First-principles data

Compound, experiment, Functional, K0 [GPa]
calomel (HgCl), "bulk modulus 20.83 GPa (tetragonal, single crystal, 298 K, adiabatic, Hill average from single-crystal elastic constants, Brillouin scattering)", r2SCAN meta-GGA, 20